TiSi3C4 in Amm2, +1% biaxial strain in the (001) plane; PET-OMat-S (machine-learned potential); volume per atom 11.4 Å3/atom
SnSTe in I212121, -1% uniaxial strain along [100]; r2SCAN; volume per atom 35.1 Å3/atom
Zr2TiNbGe2 in P-4m2; vdW-DF2; volume per atom 19.6 Å3/atom
SnBrI3 in P21, at 2 GPa; r2SCAN+D3(BJ) (remark: doubtful); volume per atom 37.6 Å3/atom
Na2CaMgAs2 in P-4m2; PET-OMat-S (machine-learned potential); volume per atom 26.6 Å3/atom
Ta3NbCN3 in Pm; PBEsol; volume per atom 10.8 Å3/atom
MgPbSeS in P1; r2SCAN; volume per atom 26.5 Å3/atom
AgCuGa2Se4 in I-4, at 6 GPa; HSE06; volume per atom 21.8 Å3/atom